Simulation summary

Ta (bcc) sigma-5 (310)[001] symmetric tilt boundary containing Si, substituting for Ta 3.3 Å from the boundary plane, one solute atom per 1.04 nm² by r2SCAN (remark: this method missed its lab check) -> E_seg vs. substitutional solute in bulk Ta (E_seg < 0: segregation favored) -0.91 eV